Computed values

Q: What does r²SCAN+rVV10 shifted to the HSE06 gap give for C18H18Cl2N2O2 (P-1, #2)?
A: The n(0) is 1.80, the optical dielectric constant is 3.25, the index of refraction at 589 nm is 1.86, the Δn (long-wavelength limit) is 0.289, the optical birefringence at 589 nm is 0.322 and the Abbe number (ν_d) is 21.

Q: What does r²SCAN shifted to the HSE06 gap give for Ba2Bi2CuZnF14 (C2/c, #15)?
A: The n(0) is 1.57, the optical dielectric constant is 2.46, the index of refraction at 589 nm is 1.58, the Δn (long-wavelength limit) is 0.007, the optical birefringence at 589 nm is 0.007 and the Abbe number (ν_d) is 76.

In the lab, AsSe (amorphous) shows a refractive index of 2.7 (film, at 1240 nm, annealed at 150 C, transmission interference fringes).
Q: What does r²SCAN+rVV10 shifted to the HSE06 gap give for arsenic monoselenide (P212121, #19)?
A: The n(0) is 3.11, the optical dielectric constant is 9.65, the index of refraction at 589 nm is 3.87, the Δn (long-wavelength limit) is 0.295, the optical birefringence at 589 nm is 0.918 and the direct absorption onset at α = 1 μm⁻¹ is 1.76 eV.

Q: What does r²SCAN shifted to the HSE06 gap+SOC give for TlBCl4 (P-421c, #114)?
A: The n(0) is 1.82, the optical dielectric constant is 3.32, the index of refraction at 589 nm is 1.86, the Δn (long-wavelength limit) is 0.034, the optical birefringence at 589 nm is 0.038 and the Abbe number (ν_d) is 32.

Q: What does r²SCAN shifted to the HSE06 gap give for Hf2RuPdSb2 (I-42d, #122)?
A: The n(0) is 3.93, the optical dielectric constant is 15.4, the index of refraction at 589 nm is 5.09, the Δn (long-wavelength limit) is 0.021, the optical birefringence at 589 nm is 0.020 and the direct absorption onset at α = 1 μm⁻¹ is 1.83 eV.

Q: What does r²SCAN+rVV10 shifted to the HSE06 gap give for Na2TlAgCl6 (R3, #146)?
A: The n(0) is 1.99, the optical dielectric constant is 3.94, the index of refraction at 589 nm is 2.24, the Δn (long-wavelength limit) is 0.029, the optical birefringence at 589 nm is 0.089 and the direct absorption onset at α = 1 μm⁻¹ is 2.19 eV.

Q: What does r²SCAN shifted to the HSE06 gap give for strontium tellurate (Pbcn, #60)?
A: The n(0) is 1.77, the optical dielectric constant is 3.13, the index of refraction at 589 nm is 1.79, the Δn (long-wavelength limit) is 0.040, the optical birefringence at 589 nm is 0.044 and the Abbe number (ν_d) is 42.

Task: estimate the r²SCAN+rVV10 shifted to the HSE06 gap result for Y3SeBr4Cl3 (P3m1).
Answer: n(0) 1.90, optical dielectric constant 3.62, index of refraction at 589 nm 1.96, Δn (long-wavelength limit) 0.065, optical birefringence at 589 nm 0.075 and Abbe number (ν_d) 23

Q: What does r²SCAN shifted to the HSE06 gap give for Ag2Ga2TeS3 (C2, #5)?
A: The n(0) is 2.59, the optical dielectric constant is 6.69, the index of refraction at 589 nm is 2.89, the Δn (long-wavelength limit) is 0.090, the optical birefringence at 589 nm is 0.122 and the direct absorption onset at α = 1 μm⁻¹ is 2.06 eV.

Q: What does r²SCAN shifted to the HSE06 gap+SOC give for GePoO4 (I41/amd, #141)?
A: The n(0) is 2.28, the optical dielectric constant is 5.22, the index of refraction at 589 nm is 2.40, the Δn (long-wavelength limit) is 0.044, the optical birefringence at 589 nm is 0.025 and the Abbe number (ν_d) is 14.

Q: What does r²SCAN+rVV10 shifted to the HSE06 gap give for Ba2Cu2ThTe5 (C2/m, #12)?
A: The n(0) is 2.96, the optical dielectric constant is 8.76, the index of refraction at 589 nm is 3.49, the Δn (long-wavelength limit) is 0.177, the optical birefringence at 589 nm is 0.470 and the direct absorption onset at α = 1 μm⁻¹ is 1.03 eV.

Q: What does r²SCAN+rVV10 shifted to the HSE06 gap give for RbLaVS4 (P-1, #2)?
A: The n(0) is 2.32, the optical dielectric constant is 5.38, the index of refraction at 589 nm is 2.33, the Δn (long-wavelength limit) is 0.296, the optical birefringence at 589 nm is 0.775 and the direct absorption onset at α = 1 μm⁻¹ is 1.87 eV.

Q: What does r²SCAN shifted to the HSE06 gap give for Cu2HfSeS2 (C2/m, #12)?
A: The n(0) is 2.87, the optical dielectric constant is 8.22, the index of refraction at 589 nm is 3.29, the Δn (long-wavelength limit) is 0.148, the optical birefringence at 589 nm is 0.292 and the direct absorption onset at α = 1 μm⁻¹ is 1.87 eV.

Task: estimate the r²SCAN+rVV10 shifted to the HSE06 gap result for diindium pentatelluride (C2/m, #12).
Answer: n(0) 3.56, optical dielectric constant 12.7, index of refraction at 589 nm 5.11, Δn (long-wavelength limit) 0.854, optical birefringence at 589 nm 2.572 and direct absorption onset at α = 1 μm⁻¹ 1.64 eV

Task: estimate the r²SCAN+U shifted to the HSE06 gap result for α-chromium(III) phosphate.
Answer: n(0) 1.77, optical dielectric constant 3.12, index of refraction at 589 nm 1.79, Δn (long-wavelength limit) 0.071, optical birefringence at 589 nm 0.074 and Abbe number (ν_d) 39

Task: estimate the r²SCAN+U shifted to the HSE06 gap result for FeV(P2O7)2 (P1, #1).
Answer: n(0) 1.95, optical dielectric constant 3.82, index of refraction at 589 nm 2.16, Δn (long-wavelength limit) 0.180, optical birefringence at 589 nm 0.334 and direct absorption onset at α = 1 μm⁻¹ 2.35 eV

Q: What does r²SCAN+rVV10 shifted to the HSE06 gap give for K(O2)F2 (C2/m, #12)?
A: The n(0) is 1.95, the optical dielectric constant is 3.82, the index of refraction at 589 nm is 2.60, the Δn (long-wavelength limit) is 1.235, the optical birefringence at 589 nm is 2.430 and the direct absorption onset at α = 1 μm⁻¹ is 2.36 eV.

Experiment gives MnS2 (hauerite, Pa-3) a refractive index of 2.69 (at 671 nm). Experiment gives MnS2 (hauerite, pyrite type, Pa-3) an electronic permittivity of 6.139 (infrared spectrum).
Task: estimate the r²SCAN+rVV10 shifted to the HSE06 gap result for manganese disulfide (C2/m, #12).
Answer: n(0) 3.67, optical dielectric constant 13.5, index of refraction at 589 nm 3.90, Δn (long-wavelength limit) 0.992, optical birefringence at 589 nm 0.623 and direct absorption onset at α = 1 μm⁻¹ 1.17 eV

Task: estimate the r²SCAN+rVV10 shifted to the HSE06 gap result for palladium dioxide (P-3m1, #164).
Answer: n(0) 3.00, optical dielectric constant 9.01, index of refraction at 589 nm 3.32, Δn (long-wavelength limit) 0.691, optical birefringence at 589 nm 0.790 and direct absorption onset at α = 1 μm⁻¹ 2.88 eV

Q: What does r²SCAN shifted to the HSE06 gap give for CsLiSnO3 (P21/m, #11)?
A: The n(0) is 1.81, the optical dielectric constant is 3.27, the index of refraction at 589 nm is 1.84, the Δn (long-wavelength limit) is 0.066, the optical birefringence at 589 nm is 0.068 and the Abbe number (ν_d) is 36.

Task: estimate the r²SCAN+rVV10 shifted to the HSE06 gap result for CsNa2BSe3 (Pmmn, #59).
Answer: n(0) 2.00, optical dielectric constant 4.02, index of refraction at 589 nm 2.10, Δn (long-wavelength limit) 0.243, optical birefringence at 589 nm 0.298 and Abbe number (ν_d) 14

Q: What does r²SCAN shifted to the HSE06 gap+SOC give for KPb2ScCl8 (P2/m, #10)?
A: The n(0) is 1.89, the optical dielectric constant is 3.58, the index of refraction at 589 nm is 1.95, the Δn (long-wavelength limit) is 0.043, the optical birefringence at 589 nm is 0.044 and the Abbe number (ν_d) is 20.

Q: What does r²SCAN+rVV10 shifted to the HSE06 gap give for C9H14ClNO6 (C2/c, #15)?
A: The n(0) is 1.70, the optical dielectric constant is 2.90, the index of refraction at 589 nm is 1.74, the Δn (long-wavelength limit) is 0.307, the optical birefringence at 589 nm is 0.340 and the Abbe number (ν_d) is 26.

Task: estimate the r²SCAN+U shifted to the HSE06 gap result for Cs2LiVF6 (C2/m, #12).
Answer: n(0) 1.50, optical dielectric constant 2.25, index of refraction at 589 nm 1.51, Δn (long-wavelength limit) 0.017, optical birefringence at 589 nm 0.018 and Abbe number (ν_d) 82

Q: What does r²SCAN+rVV10 shifted to the HSE06 gap give for NpH2Br (R-3m, #166)?
A: The n(0) is 2.31, the optical dielectric constant is 5.33, the index of refraction at 589 nm is 2.50, the Δn (long-wavelength limit) is 0.147, the optical birefringence at 589 nm is 0.253 and the direct absorption onset at α = 1 μm⁻¹ is 2.75 eV.

Task: estimate the r²SCAN+rVV10 shifted to the HSE06 gap result for C13H9ClN2O2 (P21).
Answer: n(0) 2.02, optical dielectric constant 4.07, index of refraction at 589 nm 2.21, Δn (long-wavelength limit) 0.774, optical birefringence at 589 nm 1.064 and Abbe number (ν_d) 4.9

Q: What does r²SCAN shifted to the HSE06 gap give for calcium titanium sulfide (P1, #1)?
A: The n(0) is 2.66, the optical dielectric constant is 7.07, the index of refraction at 589 nm is 3.48, the Δn (long-wavelength limit) is 0.414, the optical birefringence at 589 nm is 1.631 and the direct absorption onset at α = 1 μm⁻¹ is 1.85 eV.

Q: What does r²SCAN shifted to the HSE06 gap give for K2(H3PO4)(SeO4) (Pc)?
A: The n(0) is 1.55, the optical dielectric constant is 2.40, the index of refraction at 589 nm is 1.56, the Δn (long-wavelength limit) is 0.042, the optical birefringence at 589 nm is 0.043 and the Abbe number (ν_d) is 69.

Q: What does r²SCAN+rVV10 shifted to the HSE06 gap give for RbAgTiCl6 (P312, #149)?
A: The n(0) is 1.87, the optical dielectric constant is 3.50, the index of refraction at 589 nm is 2.03, the Δn (long-wavelength limit) is 0.101, the optical birefringence at 589 nm is 0.223 and the direct absorption onset at α = 1 μm⁻¹ is 2.53 eV.

Task: estimate the r²SCAN shifted to the HSE06 gap result for TmYO2(OH)2 (Pm).
Answer: n(0) 1.83, optical dielectric constant 3.33, index of refraction at 589 nm 1.85, Δn (long-wavelength limit) 0.048, optical birefringence at 589 nm 0.049 and Abbe number (ν_d) 53

Task: estimate the r²SCAN+U shifted to the HSE06 gap result for Gd2MnSbO7 (Imma, #74).
Answer: n(0) 2.06, optical dielectric constant 4.26, index of refraction at 589 nm 2.14, Δn (long-wavelength limit) 0.128, optical birefringence at 589 nm 0.135 and direct absorption onset at α = 1 μm⁻¹ 2.42 eV

Task: estimate the r²SCAN shifted to the HSE06 gap result for TiPN3 (P-1, #2).
Answer: n(0) 2.82, optical dielectric constant 7.96, index of refraction at 589 nm 3.16, Δn (long-wavelength limit) 0.370, optical birefringence at 589 nm 0.608 and direct absorption onset at α = 1 μm⁻¹ 2.32 eV